Sm-Zn-Sn compound SmZnSn [P6₃/mmc] by DFT-r2SCAN -> formation enthalpy -0.73 eV atom⁻¹
LiTi4O8 [Cm] by DFT-r2SCAN -> formation enthalpy -3.18 eV atom⁻¹
PTeSe₃ [R3m] by r2SCAN+rVV10 -> formation enthalpy 0.18 eV atom⁻¹
Sr-Ca-Pd compound Sr₃CaPd [Cm] by DFT-r2SCAN -> formation enthalpy -0.28 eV atom⁻¹
Ti₂CdC MAX phase by DFT-PBEsol -> formation enthalpy -0.60 eV atom⁻¹
silver zinc indium telluride AgZn₂InTe₄ [I-42m] by r2SCANh -> formation enthalpy -0.51 eV atom⁻¹
sodium mercury bromide NaHgBr₃ [Pnma] by r2SCAN+rVV10 -> formation enthalpy -1.00 eV atom⁻¹
SnGe₂O₆ [C2/c] by DFT-r2SCAN -> formation enthalpy -1.76 eV atom⁻¹
CsCl-type LiAl by DFT-r2SCAN -> formation enthalpy -0.09 eV atom⁻¹; vs observed: LiAl (Fd-3m): formation enthalpy -48.1 kJ/mol, or -0.249 eV/atom (298 K)
barium lanthanum telluride BaLa₂Te₃ [P-3m1] by DFT-r2SCAN -> formation enthalpy -1.92 eV atom⁻¹
keatite SiO₂ by r2SCAN+rVV10 -> formation enthalpy -3.04 eV atom⁻¹; vs observed: SiO2 (cristobalite): formation enthalpy -909.5 kJ/mol (298 K)
Zr₂P₃S [P4mm] by r2SCAN+rVV10 -> formation enthalpy -1.28 eV atom⁻¹
Pu-In-Bi compound PuIn₂Bi [P4/mmm] by DFT-r2SCAN -> formation enthalpy -0.45 eV atom⁻¹
Nb-Bi compound Nb₅Bi [Cmmm] by DFT-r2SCAN -> formation enthalpy 0.02 eV atom⁻¹
scandium zinc nitride Sc₃ZnN [Pm-3m] by DFT-r2SCAN -> formation enthalpy -1.10 eV atom⁻¹
ScGaTe3 [Cmc21] by HSE06+D3 -> formation enthalpy -0.90 eV atom⁻¹